First-principles data

The reaction P=O + H2 → P(H)-OH of one molecule with one P=O bond in P-doped amorphous SiO2 (PSG) with eight Si atoms for every P atom (simulation cell Si32P4O74) (at one 1.45 Å bond picked for a low transition state, with the attacked P bonded to 4 O, and the double bond's O to 1 P, with the molecule beside it, before it reacts) was studied in r2SCAN+rVV10 (remark: the glass is a bond-switching model), where its attacked P···double-bond O distance equals 1.45 angstrom, its distance from the molecule-derived attacking H to the attacked P site equals 3.83 angstrom, its r(attacking H···transferred H) equals 0.74 angstrom and its double-bond-O to transferred-H distance equals 2.30 angstrom.